Simulation summary

r2SCAN predicts that neutral F in an interstitial position in tetragonal ZnTiN2 in I-42d (simulation box of 40 atoms) has a largest shift of a host atom of 0.167 Å.

PBEsol gives a neutral B monovacancy (site 3 of 8) in monoclinic Fe5Co3B8 in Pm (simulation box of 32 atoms) a largest shift of a host atom of 0.070 Å.

PBEsol predicts that neutral O in an interstitial position in trigonal CaInVF6 in P312 (simulation box of 27 atoms) has a largest shift of a host atom of 2.575 Å.

PBEsol predicts that a neutral H interstitial in MnTi2O4 in I41/amd (28-atom cell) has a largest shift of a host atom of 0.237 Å.

r2SCAN gives the neutral Ba self-interstitial in trigonal Ba3MgTaNbO9 in P3m1 (simulation box of 30 atoms) a largest shift of a host atom of 1.606 Å.

r2SCAN gives a neutral Ca interstitial in SrCa2Zn2Si2 in R-3m (28-atom cell) a largest shift of a host atom of 3.437 Å.

r2SCAN gives neutral Li in an interstitial position in tetragonal SrTe2 in I4/mcm (simulation box of 48 atoms) a largest shift of a host atom of 0.121 Å.

r2SCAN gives the neutral O self-interstitial in rhombohedral SrBi2HfO6 in R3 (simulation box of 30 atoms) a largest shift of a host atom of 1.105 Å.